Calculated properties

ordered InP0.4As0.6 in I-4m2, No. 119 / PBEsol / frequency of the lowest Γ-point optical mode (negative values denote imaginary frequencies): 43.56 cm^-1
CuAl3As2S2 in P-4m2, No. 115 / r²SCAN / frequency of the lowest Γ-point optical mode (negative values denote imaginary frequencies): 73.15 cm^-1 / average ε_∞: 7.072 / polarization-averaged long-wavelength refractive index: 2.659
Mn-In compound MnIn in P6/mmm, No. 191 / HSE06 / frequency of the lowest Γ-point optical mode (negative values denote imaginary frequencies): 51.04 cm^-1
Rb2GaF5 in P4/mmm / HSE06 / frequency of the lowest Γ-point optical mode (negative values denote imaginary frequencies): 57.88 cm^-1
AlSiTe3 in C2/m, No. 12 / rVV10 / frequency of the lowest Γ-point optical mode (negative values denote imaginary frequencies): 60.20 cm^-1
ZnIn3AsTe4 in P1, No. 1, in the ZnIn3AsSe4 lattice / PBEsol / frequency of the lowest Γ-point optical mode (negative values denote imaginary frequencies): 51.85 cm^-1
Ga3Al3N5As in P3m1 / PET-MAD-S 1.6 (machine-learned potential) / frequency of the lowest Γ-point optical mode (negative values denote imaginary frequencies): 65.97 cm^-1
rutile germanium oxide, applied [001]–[100] shear of +3% / r²SCAN / frequency of the lowest Γ-point optical mode (negative values denote imaginary frequencies): 165.5 cm^-1
Cu6Zn2N (copper zinc nitride) in Fm-3m, No. 225 / HSE06 / frequency of the lowest Γ-point optical mode (negative values denote imaginary frequencies): 94.24 cm^-1
Pt-Cu compound Pt7Cu in Fm-3m, No. 225 / PBEsol / frequency of the lowest Γ-point optical mode (negative values denote imaginary frequencies): 86.86 cm^-1 / electron-phonon coupling constant λ: 0.398 / mean free path l_e of conduction electrons at 300 K: 7.192 nm
TiW2NbC2 (titanium tungsten niobium carbide) in Pm, No. 6 / MACE-MPA-0 (machine-learned potential) / frequency of the lowest Γ-point optical mode (negative values denote imaginary frequencies): 95.65 cm^-1
H in P63/mmc / HSE06+D3 (remark: doubtful: two programs disagree under rVV10) / frequency of the lowest Γ-point optical mode (negative values denote imaginary frequencies): -199.3 cm^-1
Cs2OsO2F4 in C2/m, -2.4% uniaxial strain along [001] / PBEsol / frequency of the lowest Γ-point optical mode (negative values denote imaginary frequencies): 53.92 cm^-1
Cd2SnO4 in Pbam / PBEsol / frequency of the lowest Γ-point optical mode (negative values denote imaginary frequencies): 73.86 cm^-1 / lattice thermal conductivity (κ_xx + κ_yy + κ_zz)/3 at 300 K: 6.071 W/m·K / isotopically pure lattice thermal conductivity κ_pure at 300 K, averaged over x, y and z: 6.127 W/m·K
FrCdCl3 (francium cadmium chloride) in Pm-3m, No. 221, applied [110]–[001] shear of +0.75% / PBEsol / frequency of the lowest Γ-point optical mode (negative values denote imaginary frequencies): 45.24 cm^-1 / average ε_∞: 3.695 / polarization-averaged long-wavelength refractive index: 1.922
Mg2ZrTiO6 in C2/m / PBEsol / frequency of the lowest Γ-point optical mode (negative values denote imaginary frequencies): -128.7 cm^-1 / average ε_∞: 5.317 / polarization-averaged long-wavelength refractive index: 2.306
pyrite-type plumbic oxide, applied [110]–[001] shear of +3% / PET-MAD-S 1.6+D3(BJ) (machine-learned potential) / frequency of the lowest Γ-point optical mode (negative values denote imaginary frequencies): 24.96 cm^-1
TiNi2As2 (titanium nickel arsenide) in P-3m1, No. 164 / PBEsol / frequency of the lowest Γ-point optical mode (negative values denote imaginary frequencies): 96.26 cm^-1 / phonon resistivity ρ_ph perpendicular to c at T = 300 K: 44.54 micro-ohm cm / c-axis resistivity due to electron-phonon scattering at 300 K: 40.23 micro-ohm cm / electron-phonon coupling constant λ: 0.949 / mean free path l_e of conduction electrons at 300 K: 2.144 nm
SrInB2O6 in R-3, No. 148 / PBEsol / frequency of the lowest Γ-point optical mode (negative values denote imaginary frequencies): 110.7 cm^-1
Mg-Ni-Ga compound MgNi2Ga in P4/mmm, No. 123 / SevenNet-l3i5 (machine-learned potential) / frequency of the lowest Γ-point optical mode (negative values denote imaginary frequencies): 144.0 cm^-1
Ti-Ag compound TiAg3 in P63/mmc, No. 194, +2% isotropic strain within the (0001) plane / PBEsol / frequency of the lowest Γ-point optical mode (negative values denote imaginary frequencies): 56.54 cm^-1
CsKAg2Te2 (cesium potassium silver telluride) in P-3m1, No. 164 / PET-OMAD-S (machine-learned potential) / frequency of the lowest Γ-point optical mode (negative values denote imaginary frequencies): 36.00 cm^-1
LaNiO4 (lanthanum nickel oxide) in P-1, No. 2, +2% [001] uniaxial strain, lateral dimensions fixed / PBEsol / frequency of the lowest Γ-point optical mode (negative values denote imaginary frequencies): 98.57 cm^-1
Ag2Zn2In2TeSe5 in P1, No. 1 / r²SCAN / frequency of the lowest Γ-point optical mode (negative values denote imaginary frequencies): 32.31 cm^-1
Ba-Zn-In compound Ba2ZnIn3 in Cm, No. 8 / PET-MAD-S 1.6 (machine-learned potential) / frequency of the lowest Γ-point optical mode (negative values denote imaginary frequencies): 64.97 cm^-1
AuPd2Sn in P4/mmm / PET-OMat-S (machine-learned potential) / frequency of the lowest Γ-point optical mode (negative values denote imaginary frequencies): 73.96 cm^-1
WSTe in F-43m, No. 216 / PET-OMAD-S (machine-learned potential) / frequency of the lowest Γ-point optical mode (negative values denote imaginary frequencies): 75.24 cm^-1
Ir-Cd-Al compound Ir2CdAl in P4/mmm, No. 123 / vdW-DF3-opt2 / frequency of the lowest Γ-point optical mode (negative values denote imaginary frequencies): 92.97 cm^-1
defect chalcopyrite CdGa2S4 in I-4 / r²SCAN / frequency of the lowest Γ-point optical mode (negative values denote imaginary frequencies): 83.00 cm^-1
ordered InP0.75As0.25 in P3m1, No. 156, +0.8% strain applied along the [0001] axis / PET-MAD-S 1.6 (machine-learned potential) / frequency of the lowest Γ-point optical mode (negative values denote imaginary frequencies): 41.70 cm^-1
Ca2MgPAs in Cmc21, No. 36, +0.8% isotropic strain within the (010) plane / PBEsol / frequency of the lowest Γ-point optical mode (negative values denote imaginary frequencies): 93.81 cm^-1 / average ε_∞: 8.755 / polarization-averaged long-wavelength refractive index: 2.959
Al3PAs2 in I-4m2, No. 119, -0.8% isotropic strain within the (110) plane / PET-OMat-S+D3(BJ) (machine-learned potential) / frequency of the lowest Γ-point optical mode (negative values denote imaginary frequencies): 83.82 cm^-1 / lattice thermal conductivity (κ_xx + κ_yy + κ_zz)/3 at 300 K: 46.01 W/m·K / in-plane (⊥ c) lattice thermal conductivity at 300 K: 50.70 W/m·K / isotopically pure lattice thermal conductivity κ_pure at 300 K, averaged over x, y and z: 46.01 W/m·K